Simulation summary

compound, space group, method, remark, computed VBM–CBM gap [eV], experiment
GdSiBO5, "P21/c, #14", DFT-HSE06, -, 7.09, -
topaz (Al2SiO4F2), -, DFT-HSE06, -, 8.07, -
AcAs, "Fm-3m, #225", DFT-HSE06, -, 0.42, -
Hf5Ge2Si3O20, "I41/amd, #141", DFT-HSE06, -, 7.00, -
ternary skutterudite Rh2Ge3Se3, "R-3, #148", DFT-HSE06, -, 0.96, -
CaAgAsO4, Pnma, DFT-HSE06, -, 3.47, -
In3Se3S, "P-3m1, #164", DFT-HSE06, -, 0.60, -
CaB2C2, "I4/mcm, #140", GW (G0W0@r2SCAN), -, 1.02, -
CsVF3, P63/mmc, r2SCAN+U, -, 3.09, -
CsLiHfTe3, "Cmcm, #63", DFT-HSE06, -, 0.93, -
NaLiTlMgSbSe4, "R3m, #160", r2SCAN+rVV10, -, 0.78, -
Zr8W16O63Te, "R3, #146", DFT-HSE06, -, 2.79, -
Sm3Au3Sb4, "I-43d, #220", DFT-r2SCAN, 4f levels left out, 0.75, -
Cs3K3Ba4Ta2O12, F222, DFT-HSE06, -, 3.58, -
15R-SiC, "R3m, #160", DFT-r2SCAN, -, 2.77, "band gap = 3.0 eV (15R, indirect)"
ordered In0.8Ga0.2As, "C2, #5", DFT-HSE06, -, 0.46, "In0.8Ga0.2As (alloy, F-43m): band gap = 0.51 eV (film, 300 K, direct; epitaxial single crystal on (100) GaAs, n = 1e17-1e18 cm-3, electroreflectance)"